DFT-r2SCAN predicts that tetragonal CaRhIn₆ [P4/mmm, no. 123] has a reflectance (450 nm) of 63 %, a reflectance (550 nm) of 62 %, a reflectance (633 nm) of 59 % and a reflectance (650 nm) of 58 %.
DFT-r2SCAN predicts that Ti2NbMo [Cmcm] has a reflectance (450 nm) of 52 %, a reflectance (550 nm) of 55 %, a reflectance (633 nm) of 61 % and a reflectance (650 nm) of 63 %.
DFT-r2SCAN gives tetragonal HfCu₄Zn₅ [P4/mmm, no. 123] a reflectance (450 nm) of 42 %, a reflectance (550 nm) of 63 %, a reflectance (633 nm) of 81 % and a reflectance (650 nm) of 83 %.
DFT-r2SCAN predicts that cubic TiNiCuIn [F-43m, no. 216] has a reflectance (450 nm) of 42 %, a reflectance (550 nm) of 45 %, a reflectance (633 nm) of 42 % and a reflectance (650 nm) of 43 %.
DFT-r2SCAN predicts that orthorhombic Ca₂Pt₃Al₉ [Cmcm, no. 63] has a reflectance (450 nm) of 55 %, a reflectance (550 nm) of 53 %, a reflectance (633 nm) of 52 % and a reflectance (650 nm) of 52 %.
DFT-r2SCAN predicts that hexagonal LaCo₂Si [P6₃/mmc, no. 194] has a reflectance (450 nm) of 47 %, a reflectance (550 nm) of 51 %, a reflectance (633 nm) of 57 % and a reflectance (650 nm) of 56 %.
DFT-r2SCAN predicts that trigonal copper gallium diselenide (CuGaSe₂) [P3m1, no. 156] has a reflectance (450 nm) of 31 %, a reflectance (550 nm) of 29 %, a reflectance (633 nm) of 28 % and a reflectance (650 nm) of 28 %.
DFT-r2SCAN predicts that tetragonal Ca₄Ag₂N [I4₁/amd, no. 141] has a reflectance (450 nm) of 46 %, a reflectance (550 nm) of 47 %, a reflectance (633 nm) of 39 % and a reflectance (650 nm) of 37 %.
DFT-r2SCAN predicts that PtCu5 [C2/m] has a reflectance (450 nm) of 58 %, a reflectance (550 nm) of 62 %, a reflectance (633 nm) of 67 % and a reflectance (650 nm) of 67 %.
DFT-r2SCAN gives Ti6IrTe2 [P-62m] a reflectance (450 nm) of 52 %, a reflectance (550 nm) of 53 %, a reflectance (633 nm) of 59 % and a reflectance (650 nm) of 60 %.
DFT-r2SCAN predicts that tetragonal Sc₃Ni₄B₄C₃ [I4/mmm, no. 139] has a reflectance (450 nm) of 45 %, a reflectance (550 nm) of 51 %, a reflectance (633 nm) of 50 % and a reflectance (650 nm) of 51 %.
DFT-r2SCAN gives CaIrAl [Pbcm] a reflectance (450 nm) of 49 %, a reflectance (550 nm) of 52 %, a reflectance (633 nm) of 52 % and a reflectance (650 nm) of 52 %.